r²SCAN+rVV10 run on α-quartz SiO2(0001) with 9.7 geminal silanols per nm², reaction O-H* + SiMe3(NMe2) → O-SiMe3* + HNMe2 (first ligand exchange), A = 1.44 nm² per surface cell finished: Bader atomic charge Q(O) of the reacting atom in the transition-state structure = -1.63 e, Bader atomic charge Q(H) of the reacting atom in the transition-state structure = 0.45 e, Bader atomic charge Q(Si) of the reacting atom in the transition-state structure = 3.00 e, Bader atomic charge Q(N) of the reacting atom in the transition-state structure = -1.25 e